{"formula": "orthorhombic dicalcium silicide", "sg": "Pnma, orthorhombic", "case": "neutral calcium monovacancy (V(Ca)) (3-fold site), 24-atom cell, Ca-rich", "xc": "r²SCAN+D3(BJ)", "remark": "doubtful: it includes the strain energy of another functional's geometry", "defect formation enthalpy ΔHf [eV]": 3.09}